At the vdW-DF2 level, the (100) face of NiPt5GeSi2 (I-4m2) (7.8 Å film) (remark: doubtful) shows a density of electronic states g(E) within roughly 0.2 eV on either side of the Fermi level of 0.453 states/eV per atom.
According to WC, the (110) face of ZnAg2Sc (Cmcm) (10.2 Å film) has a density of electronic states g(E) within roughly 0.2 eV on either side of the Fermi level of 0.492 states/eV per atom.
At the SOGGA level, the (100) face of AuBa2Se (Pmmn) (9.1 Å film) shows a density of electronic states g(E) within roughly 0.2 eV on either side of the Fermi level of 0.594 states/eV per atom.
At the DFT (PBEsol) level, IrHf2 (I4/mmm) shows a density of electronic states g(E) within roughly 0.2 eV on either side of the Fermi level of 0.641 states/eV per atom, a Fermi-surface average of v_F of 4.057 10⁵ m/s, a VRH shear modulus G of 60.98 GPa, a polycrystalline Young's modulus (Hill) of 164.2 GPa, an elastic tensor component C11 of 225.8 GPa and an elastic tensor component C12 of 174.6 GPa.
At the OFR2 level, the (001) face of ScBa2O4 (I4/mmm) (6.6 Å film) shows a density of electronic states g(E) within roughly 0.2 eV on either side of the Fermi level of 1.300 states/eV per atom.
At the DFT-LDA level, the (001) surface of Rb2TcBr2I4 (C2/m) (6.3 Å film) shows a density of electronic states g(E) within roughly 0.2 eV on either side of the Fermi level of 1.467 states/eV per atom.
According to HISS, AuSn5P4 (I4/mmm) has a density of electronic states g(E) within roughly 0.2 eV on either side of the Fermi level of 0.337 states/eV per atom.
At the HISS level, the (10-10) face of PtCo2Te6 (P-31m) (11.6 Å film) shows a density of electronic states g(E) within roughly 0.2 eV on either side of the Fermi level of 0.355 states/eV per atom.
At the DFT-LDA level, the (11-20) face of Mo3Ti2 (R-3m) (13.2 Å film) shows a density of electronic states g(E) within roughly 0.2 eV on either side of the Fermi level of 1.041 states/eV per atom.
At the DFT-LDA level, the (100) face of FeTlSe2 (C2/m) (10.3 Å film) (remark: not the ground state; doubtful) shows a density of electronic states g(E) within roughly 0.2 eV on either side of the Fermi level of 0.684 states/eV per atom.
At the DFT (PBEsol) level, the (101) surface of Sr5Mg4Zn (P4/mmm) (15.9 Å film) shows a density of electronic states g(E) within roughly 0.2 eV on either side of the Fermi level of 0.986 states/eV per atom.
At the r²SCAN+rVV10 level, the (001) face of CrTa2 (I4/mmm) (19.3 Å film) shows a density of electronic states g(E) within roughly 0.2 eV on either side of the Fermi level of 0.851 states/eV per atom.
At the MS0 level, Rh2LaB2N (I4/mmm) shows a density of electronic states g(E) within roughly 0.2 eV on either side of the Fermi level of 0.158 states/eV per atom.
According to r2SCAN meta-GGA, the (11-20) face of AlZnCuCa (R3m) (6.4 Å film) has a density of electronic states g(E) within roughly 0.2 eV on either side of the Fermi level of 0.513 states/eV per atom.
According to r²SCAN+SOC, the (110) face of PdBi2 (Fm-3m) (7.2 Å film) has a density of electronic states g(E) within roughly 0.2 eV on either side of the Fermi level of 0.382 states/eV per atom.
At the vdW-DF-cx level, the (100) surface of Ni3GeSe4 (I-42m) (10.7 Å film) shows a density of electronic states g(E) within roughly 0.2 eV on either side of the Fermi level of 0.729 states/eV per atom.
According to DFT (PBEsol), W3Fe (Fm-3m) has a density of electronic states g(E) within roughly 0.2 eV on either side of the Fermi level of 0.604 states/eV per atom, a Fermi-surface average of v_F of 3.138 10⁵ m/s, a spin polarization near E_F of 21.46 %, a largest local magnetic moment (spin contribution) of 1.977 μ_B, a VRH shear modulus G of 118.0 GPa and a polycrystalline Young's modulus (Hill) of 311.8 GPa.
At the HISS+SOC level, the (010) face of SnAu2In2 (P21/m) (9.4 Å film) (remark: doubtful) shows a density of electronic states g(E) within roughly 0.2 eV on either side of the Fermi level of 0.427 states/eV per atom.
At the DFT (PBEsol) level, the (110) surface of YNb2Ru3 (P4/mmm) (8.9 Å film) shows a density of electronic states g(E) within roughly 0.2 eV on either side of the Fermi level of 0.730 states/eV per atom.
According to SOGGA, the (010) face of Zr3Hf2ScN6 (C2/m) (4.8 Å film) has a density of electronic states g(E) within roughly 0.2 eV on either side of the Fermi level of 0.568 states/eV per atom.
At the HISS level, the (10-10) face of InAu2La3Mg3 (P-62m) (19.6 Å film) shows a density of electronic states g(E) within roughly 0.2 eV on either side of the Fermi level of 0.624 states/eV per atom.
At the r2SCAN meta-GGA level, a (001) film of SrPtIn (about 14 Å thick (on the ordered crystal's own axes)) shows a density of electronic states g(E) within roughly 0.2 eV on either side of the Fermi level of 0.478 states/eV per atom.
According to r2SCAN meta-GGA, the (110) surface of TaFe (Pm-3m) (6.4 Å film) has a density of electronic states g(E) within roughly 0.2 eV on either side of the Fermi level of 0.867 states/eV per atom, a spin polarization near E_F of -11.64 % and a largest local magnetic moment (spin contribution) of 1.525 μ_B.
According to DFT (PBEsol), TiPd3Zn2 (P4/mmm) has a density of electronic states g(E) within roughly 0.2 eV on either side of the Fermi level of 0.544 states/eV per atom, a spin polarization near E_F of -4.03 %, a VRH shear modulus G of 60.43 GPa, a polycrystalline Young's modulus (Hill) of 162.0 GPa, an elastic tensor component C11 of 242.2 GPa and an elastic tensor component C12 of 106.5 GPa.
According to DFT (PBEsol), the (0001) face of FeCr3 (R-3m) (5.6 Å film) (remark: doubtful) has a density of electronic states g(E) within roughly 0.2 eV on either side of the Fermi level of 1.120 states/eV per atom, a spin polarization near E_F of 19.91 % and a largest local magnetic moment (spin contribution) of 2.319 μ_B.
According to HSE06 hybrid DFT, the (110) face of InZnSr4 (P4/mmm) (5.6 Å film) has a density of electronic states g(E) within roughly 0.2 eV on either side of the Fermi level of 0.745 states/eV per atom.
According to BEEF-vdW, the (110) face of Zn3Pt2Rh (P4/mmm) (10.7 Å film) (remark: doubtful) has a density of electronic states g(E) within roughly 0.2 eV on either side of the Fermi level of 0.416 states/eV per atom.
At the mBEEF level, the (001) face of InMgCa3 (Cmcm) (10.9 Å film) shows a density of electronic states g(E) within roughly 0.2 eV on either side of the Fermi level of 0.613 states/eV per atom.
According to SOGGA, the (100) face of PtWNb6 (I4/mmm) (11.4 Å film) has a density of electronic states g(E) within roughly 0.2 eV on either side of the Fermi level of 0.998 states/eV per atom.
According to DFT-LDA, the (10-10) face of Al4NiCo2Rh (R-3m) (3.5 Å film) has a density of electronic states g(E) within roughly 0.2 eV on either side of the Fermi level of 0.710 states/eV per atom, a spin polarization near E_F of -6.16 % and a largest local magnetic moment (spin contribution) of 0.157 μ_B.
According to HISS, the (10-10) surface of Mg3La3PdAu2 (P-62m) (20.1 Å film) has a density of electronic states g(E) within roughly 0.2 eV on either side of the Fermi level of 0.710 states/eV per atom.
According to r2SCAN meta-GGA, the (001) surface of V8Mo3 (C2/m) (11.3 Å film) has a density of electronic states g(E) within roughly 0.2 eV on either side of the Fermi level of 1.146 states/eV per atom.